DFT results

Q: What does r²SCAN give for the (100) face of Rb2CuAuCl6 (space group I4/mmm) (14.0 Å film)?
A: The ionization energy is 6.10 eV.

Task: estimate the EAM (force field) result for Ti2Ag5 (space group I4/mmm).
Answer: shear modulus (Hill average) 29.51 GPa, Young's modulus (Hill average) 80.48 GPa, elastic constant C11 150.1 GPa, elastic constant C12 55.08 GPa, elastic constant C13 89.05 GPa and elastic constant C33 119.8 GPa

Q: What does SevenNet-l3i5 (machine-learned potential) give for the (110) face of Ca2PtPd (space group Fm-3m) (7.3 Å film)?
A: The surface energy is 0.50 J/m2.

Task: estimate the HSE12 result for a neutral C vacancy (7-fold site) in Y2FeC4 (space group Ibam) (28-atom cell).
Answer: density of states within about 0.4 eV of the Fermi level 0.172 states/eV per atom

Task: estimate the PET-OMat-S+D3(BJ) (machine-learned potential) result for CuAgIn4As2Te4 (space group C222).
Answer: volume 30.5 Å³/atom

Q: What does r²SCAN give for Ni-site Si (SiNi) in L12 Ni3Fe (1 in 24)?
A: The lattice constant a is 3.517 Å, the mean distance from the doped site to its 12 nearest neighbours is 2.489 Å and the change in volume per atom is 0.249 %.

Task: estimate the r2SCAN+SOC result for the (110) face of BaSrIn (space group F-43m) (5.8 Å film).
Answer: work function 2.52 eV

Task: estimate the optPBE-vdW result for a neutral Cl interstitial in Sr3AsClBr2 (space group P4/mmm) (28-atom cell).
Answer: theoretical widest gap near the Fermi level 1.852 eV and theoretical gap between filled and empty levels 0.000 eV

Task: estimate the MACE-MPA-0 (machine-learned potential) result for the (110) face of Ni3Te2Se4 (space group C2/m) (7.2 Å film).
Answer: surface energy 0.59 J/m2

Task: estimate the PBEsol result for Sr-site Ru (RuSr) in Sr2SnO4 (space group P42/ncm) (1 in 8).
Answer: lattice constant a 5.745 Å, lattice constant c 12.37 Å, mean distance from the doped site to its 7 nearest neighbours 2.576 Å and change in volume per atom -1.355 %

Q: What does WC give for AgTeSe4 (space group P2/c)?
A: The density of states within about 0.4 eV of the Fermi level is 0.425 states/eV per atom.

Task: estimate the WC result for LaSnBi2 (space group P4/mmm).
Answer: density of states within about 0.4 eV of the Fermi level 0.624 states/eV per atom